1. Sr2TaNbN2O4 in P4cc, at 5 GPa: DFT (r2SCAN) effective mass of electrons 0.57 m0
2. 6H-Ba₄Ta₂O₉ in P6₃/m, P = 4 GPa: DFT (LDA) effective mass of electrons 0.90 m0
3. CsK₂InBr₄ in I4/mmm, P = 1 GPa: GLLB-SC effective mass of electrons 0.54 m0
4. CsY₂TlTe₄ in P6̄m2, (0001)-plane biaxial strain: -1.2%: DFT-PBEsol effective mass of electrons 0.48 m0
5. C₇H₆N₄Se in P1̄: optB88-vdW (remark: doubtful) effective mass of electrons 4.66 m0
6. SrTaAsO₆ in P312: BLYP effective mass of electrons 0.60 m0
7. MgMnTeO6 in P312, at 8 GPa: DFT (r2SCAN) (remark: not the ground state) effective mass of electrons 1.06 m0
8. SrGaSiH in P3m1, (101̄0)-plane biaxial strain: +1.2%: DFT-PBEsol (remark: doubtful: the gap is so narrow that the bands may be inverted) effective mass of electrons 0.28 m0